Q: What does PBEsol give for Zr4Hf3N7 (C2/m)?
A: The average DOS within approximately ±0.4 eV of the Fermi level is 0.296 states/eV per atom.

Task: estimate the PBE result for Ti3TaCo12 (R-3m) (-1.2% biaxial strain in the (0001) plane).
Answer: average DOS within approximately ±0.4 eV of the Fermi level 1.141 states/eV per atom

Q: What does r2SCAN give for orthorhombic In4AuNi6Pd (Pmm2)?
A: The average DOS within approximately ±0.4 eV of the Fermi level is 0.676 states/eV per atom.

Task: estimate the LDA result for hexagonal AlW3C2 (P63/mmc) (-0.8% uniaxial strain along [0001]).
Answer: average DOS within approximately ±0.4 eV of the Fermi level 0.646 states/eV per atom

Task: estimate the RPBE result for trigonal Ga3In2AsN6 (P3m1).
Answer: average DOS within approximately ±0.4 eV of the Fermi level 0.070 states/eV per atom

Q: What does WC give for Al2Mo (P4/mmm)?
A: The average DOS within approximately ±0.4 eV of the Fermi level is 0.460 states/eV per atom.

Task: estimate the r2SCAN+rVV10 result for In2B4N3P3 (P3m1) (remark: doubtful: the cells may differ in a second way, such as a distortion that only some of them made, so their differences needn't come from the stated change).
Answer: average DOS within approximately ±0.4 eV of the Fermi level 0.256 states/eV per atom

Task: estimate the LDA result for Ni4In7Sb (R3m) (+2.4% biaxial strain in the (0001) plane, other dimensions held).
Answer: average DOS within approximately ±0.4 eV of the Fermi level 0.444 states/eV per atom, energy difference ΔE with respect to the unstrained lattice 14.78 meV/atom and mean in-plane stress σ∥ (positive = tensile) 4.877 GPa